DFT results

GGA-PBEsol run on monoclinic (P21/c) HfO2 with S on 1.56% of the anion sites, stress-free, Hf32O63S cell (remark: not checked against measurements) finished: shortest edge of the pseudocubic cell = 5.102 Å, middle edge of the pseudocubic cell = 5.211 Å, longest edge of the pseudocubic cell = 5.243 Å